Compound & Space group & Functional & Remark & Elastic Debye temperature [K] \\
\hline
InTi$_3$O & Cmcm & MACE-MPA-0 (machine-learned potential) & - & 412.3 \\
Cr$_2$W$_3$V$_3$ & Immm & DFT (PBEsol) & - & 402.5 \\
Ta2MoMnRu2 & I4mm & DFT (PBEsol) & - & 351.8 \\
InAg$_2$BS$_4$ & I$\bar{4}$ & DFT (PBEsol) & - & 249.3 \\
CuIr & Fddd & r2SCAN meta-GGA & - & 336.9 \\
Al$_2$AgCo & Cmme & EAM (force field) & doubtful: it relaxed to a cell whose proportions differ from the given one's by over 8% & 371.7 \\
Ba$_2$PN$_3$ & P$\bar{1}$ & DFT (PBEsol) & - & 316.8 \\
trirutile zinc tantalate & - & DFT (PBEsol) & - & 470.1 \\